Computed values

[transition-state theory with Eckart tunneling on ωB97M-V//ωB97X-D3(BJ)] the gas-phase silylation SiHCl3 + SiH4 → SiH3SiHCl2 + HCl (remark: not checked against measurements): log₁₀ of the second-order rate constant (cm³ molecule⁻¹ s⁻¹) in the infinite-pressure limit at 100 °C = -48.7, log₁₀ of the second-order rate constant (cm³ molecule⁻¹ s⁻¹) in the infinite-pressure limit at 200 °C = -41.0, log₁₀ of the second-order rate constant (cm³ molecule⁻¹ s⁻¹) in the infinite-pressure limit at 300 °C = -36.0, log₁₀ of the second-order rate constant (cm³ molecule⁻¹ s⁻¹) in the infinite-pressure limit at 400 °C = -32.4
[transition-state theory with Eckart tunneling on PBE0-D3(BJ)//ωB97X-D3(BJ)] gas-phase silylation Co(tmeda)Cl2 + SiH4 → Co(tmeda)(SiH3)Cl + HCl, tmeda: tetramethylethylenediamine (remark: not checked against measurements): log₁₀ of the second-order rate constant (cm³ molecule⁻¹ s⁻¹) in the infinite-pressure limit at 100 °C = -32.8, log₁₀ of the second-order rate constant (cm³ molecule⁻¹ s⁻¹) in the infinite-pressure limit at 200 °C = -28.6, log₁₀ of the second-order rate constant (cm³ molecule⁻¹ s⁻¹) in the infinite-pressure limit at 300 °C = -25.8, log₁₀ of the second-order rate constant (cm³ molecule⁻¹ s⁻¹) in the infinite-pressure limit at 400 °C = -23.9